* Ti3Pd12Ag in P4/mmm: r2SCAN meta-GGA interband part of Im ε(ω) at a photon energy of 0.5 eV 35, interband part of Im ε(ω) at a photon energy of 0.75 eV 21, interband part of Im ε(ω) at a photon energy of 1 eV 23, interband part of Im ε(ω) at a photon energy of 1.25 eV 40, interband part of Im ε(ω) at a photon energy of 1.5 eV 51, interband part of Im ε(ω) at a photon energy of 2 eV 39
* Ag2Mg3P4Zn2 in P-3m1, #164: r2SCAN meta-GGA interband part of Im ε(ω) at a photon energy of 3 eV 17, interband part of Im ε(ω) at a photon energy of 5 eV 11
* L21 InMnNi2: r2SCAN meta-GGA interband part of Im ε(ω) at a photon energy of 0.5 eV 7.1, interband part of Im ε(ω) at a photon energy of 0.75 eV 8.3, interband part of Im ε(ω) at a photon energy of 1 eV 13, interband part of Im ε(ω) at a photon energy of 1.25 eV 8.0, interband part of Im ε(ω) at a photon energy of 1.5 eV 10, interband part of Im ε(ω) at a photon energy of 2 eV 13
* Co3Fe3Si2 in Pmmm, #47: r2SCAN meta-GGA interband part of Im ε(ω) at a photon energy of 0.5 eV 36, interband part of Im ε(ω) at a photon energy of 0.75 eV 36, interband part of Im ε(ω) at a photon energy of 1 eV 27, interband part of Im ε(ω) at a photon energy of 1.25 eV 24, interband part of Im ε(ω) at a photon energy of 1.5 eV 21, interband part of Im ε(ω) at a photon energy of 2 eV 25
* Co2La8Sr in C2/m, #12: r2SCAN meta-GGA interband part of Im ε(ω) at a photon energy of 3 eV 12, interband part of Im ε(ω) at a photon energy of 5 eV 4.1
* AlCu6Sn in P-6m2, #187: r2SCAN meta-GGA interband part of Im ε(ω) at a photon energy of 3 eV 12, interband part of Im ε(ω) at a photon energy of 5 eV 6.9
* ScNb3Sn2C2 in P3m1: r2SCAN meta-GGA interband part of Im ε(ω) at a photon energy of 0.5 eV 79, interband part of Im ε(ω) at a photon energy of 0.75 eV 40, interband part of Im ε(ω) at a photon energy of 1 eV 30, interband part of Im ε(ω) at a photon energy of 1.25 eV 28, interband part of Im ε(ω) at a photon energy of 1.5 eV 20, interband part of Im ε(ω) at a photon energy of 2 eV 19
* RuTe2Th6 in P-62m, #189: r2SCAN+rVV10 interband part of Im ε(ω) at a photon energy of 3 eV 12, interband part of Im ε(ω) at a photon energy of 5 eV 9.3